α-AlF3(01-12) at its sixfold site, ligand transfer F* + BCl3 → Cl* + BFCl2, which hands Cl to a top Al atom (originally bonded to 6 F), 1.92 nm² cell; HSE06-D3(BJ)//r2SCAN+rVV10 (remark: not checked against measurements); lowest bound-state energy found, referenced to the separated reactants: -1.35 eV; reaction energy from the most strongly bound state found to the separated products: 1.06 eV